First-principles data

Within HSE06+D3(BJ), As₄S₅ (P2₁/m) is found to have a heat of formation of -0.22 eV/atom.

ZnBeGe₂As₄ (I4̄) ([100], [001] shear strain component = +6.75%) was studied in r²SCAN (remark: without LO-TO splitting), where its top zone-centre optical mode equals 528 cm⁻¹.